{"compound": "cubic LiRhNiIn", "space_group": "F-43m", "method": "DFT-HSE06", "lowest optical-branch frequency at the BZ center (negative for an imaginary mode) [cm-1]": 166.9}
{"compound": "monoclinic aluminium niobate", "system": "+1% biaxial strain in the (001) plane", "method": "DFT-PBEsol", "lowest optical-branch frequency at the BZ center (negative for an imaginary mode) [cm-1]": 113.7, "mean high-frequency relative permittivity": 4.205, "zero-frequency electronic refractive index (directional average)": 2.050}
{"compound": "monoclinic AuMnO2", "space_group": "C2/m", "system": "on the lattice of AgMnO2", "method": "DFT-HSE06", "remark": "without LO-TO splitting", "highest phonon wavenumber at q = 0 (without LO–TO splitting) [cm-1]": 664}
{"compound": "monoclinic Nb3SeTe8", "space_group": "C2/m", "system": "+2.25% shear strain between [100] and [010]", "method": "HSE06+D3(BJ)", "density of states within about 0.4 eV of the Fermi energy [states/eV per atom]": 0.442, "strain energy Es [meV atom⁻¹]": 0.970, "σ_shear [GPa]": 0.537}